First-principles data

ZrTaTiWC4 (space group Cm); BEEF-vdW; E_f: -0.6 eV per atom
InCs₂Br₅ (space group P4/mmm); LDA (remark: doubtful: it includes the strain energy of another functional's geometry); E_f: -1.6 eV per atom
Sr2BiSbO4BrCl (space group Pm); r2SCAN; E_f: -2.2 eV per atom
Ni₄Pd₆RuFe (space group C2/m); HSE06; E_f: -0.2 eV per atom